At the DFT-r2SCAN level, Ti₃MoN₄ (space group Pm-3m) shows a crystallographic density D_x of 6.37 g/cm³, an energy relative to the most stable decomposition products of 95 meV atom⁻¹, a cohesive energy (E_coh) of 6.35 eV/atom and a N(E_F) of 0.56 per eV per atom.

At the DFT-r2SCAN level, a (100)-oriented HfSnO₄ surface (space group Cmmm) shows a specific surface energy of 1.22 J m-2.

At the r²SCAN+rVV10 level, Tl2GeAs2S6 (space group P-3) shows a cell volume per atom of 23.8 Å3/atom.

According to DFT-HSE06, Sr₂OsH₆ (space group Fm-3m) has a calculated bandgap of 3.68 eV.

According to DFT-r2SCAN, HgAs₂ (space group P-3m1) has a cell volume per atom of 28.4 Å3/atom.

At the r²SCAN fit to orders level, MnPt₇ (space group Fm-3m) (transition: Néel) (remark: from a doubtful fit) shows a Néel temperature in the mean-field approximation from a fit to the energies of magnetic configurations of 60 K, a θ_CW (fit to energies of magnetic configurations) of -179 K, a spin-wave bandwidth from exchange constants fitted to magnetic orderings of 10 meV and a spin-wave velocity (total-energy mapping) of 5.8 km s⁻¹.

At the r²SCAN+U level, Na₂CrF₄ (space group P2₁/c) (remark: the magnetic order is undecided) shows a largest atomic magnetic moment of 3.09 μ_B, a saturation magnetisation μ_0M_s of 0.527 T and an energy gain of the FM state over the most stable alternative spin configuration of 1 meV per magnetic atom.

At the DFT-r2SCAN level, YFeSi₃ (space group I4mm) shows a total magnetic moment per atom of 0.00 μB per atom.

At the DFT-r2SCAN level, the (111) surface of Hf2N (space group P42/mnm) shows a specific surface energy of 2.19 J m-2.

At the DFT-r2SCAN level, TbRh₃B₂ (space group P6/mmm) (without spin polarization) shows a cell volume per atom of 13.1 Å3/atom.

According to derived from DFT (r²SCAN), MgIn₂Cl₄ (space group Pbam) has a r2SCAN mean-field band gap underlying one-shot GW of 1.88 eV.

At the r²SCAN+rVV10 level, the (110) surface of TiSn2O4 (space group P42/mbc) shows an ionization potential of 4.92 eV.

According to AFQMC on cohesion (against r²SCAN), α-cesium lead bromide has a ΔE_coh (AFQMC − DFT) of 0.15 eV/atom.

At the DFT-HSE06 level, ScMo₂O₆ (space group P2₁/c) shows a calculated bandgap of 0.00 eV.

According to PBEsol+DMFT at 600 K with a fixed double counting, paramagnetic, HfMnAl (space group Amm2) has a calculated paramagnetic-phase band gap from dynamical mean-field theory of 0.0 eV, a largest instantaneous local magnetic moment along one axis from DMFT of 2.79 μ_B and a DMFT local moment m_loc on long timescales of 2.17 μ_B.

At the r²SCAN+rVV10 level, LiHg₂GaS₄ (space group I-4) shows a total magnetic moment per atom of 0.00 μB per atom.

At the DFT-r2SCAN level, Heusler Co₂TiSi shows a cell volume per atom of 11.7 Å3/atom.

At the DFT-r2SCAN level, Mg₂AlCr₃S₈ (space group R-3m) shows a formation enthalpy of -1.28 eV/atom.

At the DD-r²SCANH with spin-orbit coupling level, Sr₃Si₄P₆ (space group P2₁/m) shows a bandgap difference (lowest direct − fundamental, DD-r2SCANH) of 0.00 eV.

At the DFT-r2SCAN level, Th₃CoSi₂ (space group Pnma) shows a largest atomic magnetic moment of 0.76 μ_B, a saturation magnetisation μ_0M_s of 0.09 T, an unsigned degree of spin polarisation at E_F of 21 % and an energy gain of the FM state over the most stable alternative spin configuration of 18 meV per magnetic atom.

At the DFT-r2SCAN level, Mg₇Hf(BO₃)₆ (space group R-3) shows a total magnetic moment per atom of 0.00 μB per atom.

At the DFT-r2SCAN level, Li9NS3 (space group Pm-3m) shows a bulk modulus K of 50 GPa.

At the DFT-r2SCAN level, half-Heusler lithium magnesium nitride shows a total magnetic moment per atom of 0.00 μB per atom.

According to DFT-r2SCAN, Tm₄Mn₄Sn₇ (space group I4/mmm) has a G of 48 GPa and a Young's modulus E of 117 GPa.